{"formula": "α-cristobalite SiO2(101) with 4.9 Q³ silanols/nm²", "case": "Si atom (in C3H9O3Si; bonded to 3 C, and to O of the surface) of the adsorbed product of the step O-SiMe3* + O3 → O-SiMe2(CH2-OOOH)* (earlier: SiMe3(NMe2) binds at O-H and loses NMe2 as HNMe2), coverage 0.61 per nm²", "xc": "HSE06 ΔSCF on r2SCAN+rVV10 geometries", "remark": "not checked against measurements; the product may have lower forms", "ΔBE(Si 2p3/2) vs. Si bonded to N and 3 C in Me3SiNMe2(g) [eV]": 0.86}
{"formula": "hydroxylated α-Al2O3(0001) (15.3 bridging OH/nm²)", "case": "Si atom (in C4H12NSi; bonded to N and 2 C, and to O of the surface) of the adsorbed product of the step O-H* + SiMe2(NMe2)2 → O-SiMe2(NMe2)* + HNMe2, coverage 0.73 per nm²", "xc": "r2SCAN ΔSCF on r2SCAN+rVV10 geometries", "remark": "not checked against measurements; the product may have lower forms", "Si 2p3/2 CLS w.r.t. Si coordinated to 2 N and 2 C in the free Me2Si(NMe2)2 molecule [eV]": -0.54, "initial-state part of the Si 2p3/2 shift (relative to Si bonded to 2 N and 2 C in gaseous SiMe2(NMe2)2) [eV]": 0.21, "final-state (screening) part of the Si 2p3/2 shift (relative to Si bonded to 2 N and 2 C in gaseous SiMe2(NMe2)2) [eV]": -0.75}